Simulation summary

PBEsol run on erbium monophosphide (Fm-3m, cubic), +3.6% biaxial strain parallel to (110) (remark: not the ground state) finished: N(E) within ~0.2 eV of E_F = 3.004 states/eV per atom, ⟨v_F⟩ = 0.816 10⁵ m/s, spin polarization P close to the Fermi level = -90.29 %, largest local spin magnetic moment μ_spin = 2.672 Bohr magnetons, elastic strain energy = -10.01 meV/atom, average in-plane normal stress (+ tensile, − compressive) = 4.794 GPa [experiment: unstrained ErP (Fm-3m): ordered moment = 5.7 μB (for Er)]
AM05 run on Ni2CuIn4 (R-3m), on the lattice of Ni2AuIn4 finished: N(E) within ~0.2 eV of E_F = 0.516 states/eV per atom
LDA run on BaAl4 (I4/mmm, tetragonal), +1.5% biaxial strain in (001), no Poisson relaxation finished: N(E) within ~0.2 eV of E_F = 0.305 states/eV per atom
LDA run on CaAg2Ge2 (I4/mmm, tetragonal), +1.5% biaxial strain parallel to (001) finished: N(E) within ~0.2 eV of E_F = 0.299 states/eV per atom
r2SCAN run on TiSi2 (P6422) finished: N(E) within ~0.2 eV of E_F = 0.381 states/eV per atom, modulus of rigidity (Hill average) = 128.0 GPa, E_VRH = 299.3 GPa, c11 = 337.9 GPa, c12 = 49.29 GPa, c13 = 42.14 GPa [experiment: TiSi2 (Fddd): shear modulus = 115 GPa, Young's modulus = 265 GPa]
PBEsol run on CoNiIn6 (P4/mmm) finished: N(E) within ~0.2 eV of E_F = 0.566 states/eV per atom, spin polarization P close to the Fermi level = -1.94 %, largest local spin magnetic moment μ_spin = 0.545 Bohr magnetons
r2SCAN run on La6FeCoSn2 (I4mm, tetragonal) finished: N(E) within ~0.2 eV of E_F = 0.599 states/eV per atom
r2SCAN+rVV10 run on LiPt4Ni2Pd2 (Imm2, orthorhombic) finished: N(E) within ~0.2 eV of E_F = 0.711 states/eV per atom, spin polarization P close to the Fermi level = -26.88 %, largest local spin magnetic moment μ_spin = 1.077 Bohr magnetons
mBEEF run on NbTi6Mo (P4/mmm) finished: N(E) within ~0.2 eV of E_F = 1.928 states/eV per atom
r2SCAN+rVV10 run on Ni2AgSn (Ama2, orthorhombic), pressure: 4 GPa finished: N(E) within ~0.2 eV of E_F = 0.592 states/eV per atom
HSE06 run on NiZnAs (F-43m) finished: N(E) within ~0.2 eV of E_F = 0.324 states/eV per atom, ⟨v_F⟩ = 9.190 10⁵ m/s
LDA run on Y2AsTe (R-3m) (remark: doubtful) finished: N(E) within ~0.2 eV of E_F = 0.362 states/eV per atom, ⟨v_F⟩ = 6.368 10⁵ m/s
optB86b-vdW run on Ti6O (P-31m, trigonal), -3.6% biaxial strain parallel to (11-20) finished: N(E) within ~0.2 eV of E_F = 0.849 states/eV per atom
r2SCAN+rVV10 run on Ti5WRu4 (P4/mmm, tetragonal), pressure: 8 GPa finished: N(E) within ~0.2 eV of E_F = 0.409 states/eV per atom
PBEsol run on SmNiSi (I4_1md, tetragonal) finished: N(E) within ~0.2 eV of E_F = 3.683 states/eV per atom, spin polarization P close to the Fermi level = 82.10 %, largest local spin magnetic moment μ_spin = 5.442 Bohr magnetons
HSEsol run on A15 Cr3Ru (Pm-3n) finished: N(E) within ~0.2 eV of E_F = 0.971 states/eV per atom, modulus of rigidity (Hill average) = 113.0 GPa, E_VRH = 303.1 GPa, c11 = 496.2 GPa, c12 = 228.6 GPa, c44 = 101.0 GPa
r2SCAN run on Pt2Si3 (P6_3/mmc, hexagonal), under uniaxial strain of +1% in the [11-20] direction finished: N(E) within ~0.2 eV of E_F = 0.253 states/eV per atom, elastic strain energy = 0.547 meV/atom, uniaxial stress (+ tensile, − compressive) = 1.162 GPa
r2SCAN run on Ca2Au5Al2 (P4/mmm, tetragonal) (remark: doubtful) finished: N(E) within ~0.2 eV of E_F = 0.394 states/eV per atom
MS-PBEl run on lutetium monogermanide (Cmcm, orthorhombic), fixed YGe cell finished: N(E) within ~0.2 eV of E_F = 0.463 states/eV per atom, ⟨v_F⟩ = 5.183 10⁵ m/s
r2SCAN+SOC run on Pd7Pb (Fm-3m) finished: N(E) within ~0.2 eV of E_F = 1.144 states/eV per atom
WC run on Co8Pt (I4/mmm) finished: N(E) within ~0.2 eV of E_F = 1.085 states/eV per atom, spin polarization P close to the Fermi level = -62.62 %, largest local spin magnetic moment μ_spin = 1.660 Bohr magnetons
PBEsol run on Sc4Ru3Pd (Cmmm, orthorhombic) finished: N(E) within ~0.2 eV of E_F = 0.510 states/eV per atom
vdW-DF3-opt1 run on Nb2GeSe2 (R-3m, rhombohedral) finished: N(E) within ~0.2 eV of E_F = 0.550 states/eV per atom
HSE06 run on δ-WN (P-6m2), +2.25% shear strain between [0001] and [1-100] finished: N(E) within ~0.2 eV of E_F = 0.432 states/eV per atom, ⟨v_F⟩ = 8.219 10⁵ m/s, elastic strain energy = 2.177 meV/atom, shear component of the stress tensor = 3.191 GPa